| Crystal | Symmetry | Method | Result |
|---|---|---|---|
| Rh7Pt3 | C2/m | r2SCAN | nearest neighbours (Rh–Pt) 2.70 Å; nearest neighbours (Rh–Rh) 2.70 Å |
| ordered PuBr0.5Cl2.5 | Pm, No. 6 | r2SCAN+U | nearest neighbours (Pu–Cl) 2.88 Å; nearest neighbours (Pu–Br) 3.03 Å |
| Sc-Co-Al compound Sc4Co3Al16 | P4/mmm, No. 123 | r2SCAN | nearest neighbours (Co–Al) 2.28 Å; nearest neighbours (Al–Al) 2.57 Å; nearest neighbours (Sc–Al) 2.91 Å |
| VKTeO5 | P2_1/c, No. 14 | r2SCAN | nearest neighbours (V–O) 1.63 Å; nearest neighbours (Te–O) 1.89 Å; nearest neighbours (K–O) 2.64 Å |
| V-Mn-Ru compound V2MnRu5 | I4/mmm, No. 139 | r2SCAN | nearest neighbours (Mn–Ru) 2.65 Å; nearest neighbours (Ru–Ru) 2.65 Å; nearest neighbours (V–Ru) 2.65 Å |
| zirconium palladium germanide Zr6PdGe2 | P-62m, No. 189 | r2SCAN | nearest neighbours (Zr–Pd) 2.70 Å; nearest neighbours (Zr–Ge) 2.86 Å |
| V-Cr-Fe compound VCrFe14 | Cmmm, No. 65 | r2SCAN | nearest neighbours (Fe–Fe) 2.47 Å; nearest neighbours (Cr–Fe) 2.49 Å; nearest neighbours (V–Fe) 2.49 Å |
| ruthenium silver phosphide RuAgP | P4/nmm, No. 129 | r2SCAN | nearest neighbours (Ru–P) 2.33 Å; nearest neighbours (Ag–P) 2.46 Å |
| yttrium chromium iridium oxide YCrIrO6 | P-31c, No. 163 | r2SCAN+U | nearest neighbours (Ir–O) 1.93 Å; nearest neighbours (Cr–O) 1.95 Å; nearest neighbours (Y–O) 2.29 Å |
| C5H9GdN2O8 | C222_1, No. 20 | r2SCAN+rVV10 | nearest neighbours (N–H) 1.02 Å; nearest neighbours (H–C) 1.09 Å; nearest neighbours (C–O) 1.25 Å; nearest neighbours (Gd–O) 2.31 Å |
| Pd-Cu-Au compound PdCuAu2 | P4/mmm, No. 123 | r2SCAN | nearest neighbours (Cu–Au) 2.66 Å; nearest neighbours (Pd–Au) 2.81 Å |
| NaBa2Fe2N3 | C2/c | r2SCAN | nearest neighbours (Fe–N) 1.86 Å; nearest neighbours (Na–N) 2.41 Å; nearest neighbours (Ba–N) 2.68 Å |